optB88-vdW//rev-vdW-DF2 run on the reaction CHC* → CH* + C* on Mo(321) (remark: not checked against measurements) finished: reaction energy with each species adsorbed separately = 0.27 eV
optB88-vdW//rev-vdW-DF2 run on the reaction dmpd* + O* → CH3C(CH)CHC(CH2)CH3* + OH* on Ru(10-15), dmpd: 2,4-dimethylpentadienyl (remark: not checked against measurements) finished: reaction energy with each species adsorbed separately = 0.90 eV
rev-vdW-DF2//r2SCAN+rVV10 run on (101)-oriented alpha-cristobalite SiO₂ with a silanol number of 4.9 OH/nm2 (all single silanols), reaction O-SiHCl2* + H → O-SiCl2* + H2 (hydrogen abstraction by a radical; following O-H* + SiHCl3 → O-SiHCl2* + HCl; the grafted Si is bonded to one O of the surface), simulation cell of area 1.63 nm² (remark: not checked against measurements) finished: ΔE from infinitely separated reactants to infinitely separated products = -0.75 eV, E(adsorbed products before desorption) − E(separated reactants) = -0.82 eV, desorption energy of the gas-phase product = 0.08 eV